Computed values

cubic gallium monoarsenide, Ta_Ga center, defect charge +1, spin magnetic moment 1 μB / DFT (r2SCAN) (remark: the force constants are rough; sensitive to a small gap between the defect's levels) / on-site force constant of Ta (softest direction): 15.0 eV/Å² / on-site force constant of Ta (intermediate direction): 16.5 eV/Å² / on-site force constant of Ta (stiffest direction): 16.5 eV/Å²